Task: estimate the isotropic Eliashberg theory in r2SCAN result for Sc2AsSe (P63/mmc).
Answer: isotropic Eliashberg T_c (r2SCAN) 0.0 K

Q: What does isotropic Eliashberg theory in r2SCAN give for Hf5TiC5 (C2/m, #12)?
A: The isotropic Eliashberg T_c (r2SCAN) is 0.3 K.

Q: What does isotropic Eliashberg theory in r2SCAN give for NbPt6Ga (P4/mmm, #123)?
A: The isotropic Eliashberg T_c (r2SCAN) is 0.0 K.

Task: estimate the isotropic Eliashberg theory in r2SCAN result for ScIn2S4 (R-3m, #166).
Answer: isotropic Eliashberg T_c (r2SCAN) 7.3 K

Task: estimate the isotropic Eliashberg theory in r2SCAN result for Sc4Ni2InSi4 (C2/m, #12).
Answer: isotropic Eliashberg T_c (r2SCAN) 0.0 K

Task: estimate the isotropic Eliashberg theory in r2SCAN result for Sc12Ni5In (Immm, #71).
Answer: isotropic Eliashberg T_c (r2SCAN) 2.9 K

Task: estimate the isotropic Eliashberg theory in r2SCAN result for IrAl3 (P63/mmc, #194).
Answer: isotropic Eliashberg T_c (r2SCAN) 2.0 K

Q: What does isotropic Eliashberg theory in r2SCAN give for Zr5O2N (C2/c, #15)?
A: The isotropic Eliashberg T_c (r2SCAN) is 1.3 K.

Task: estimate the isotropic Eliashberg theory in r2SCAN result for PtAu3Ga2 (Cmc21, #36).
Answer: isotropic Eliashberg T_c (r2SCAN) 1.0 K

Task: estimate the isotropic Eliashberg theory in r2SCAN result for Er2Ni2Sn (P4/mbm, #127).
Answer: isotropic Eliashberg T_c (r2SCAN) 0.2 K

Task: estimate the isotropic Eliashberg theory in r2SCAN result for TiTaN (P3m1, #156).
Answer: isotropic Eliashberg T_c (r2SCAN) 0.0 K

Task: estimate the isotropic Eliashberg theory in r2SCAN result for SrGaGe (P63/mmc).
Answer: isotropic Eliashberg T_c (r2SCAN) 3.5 K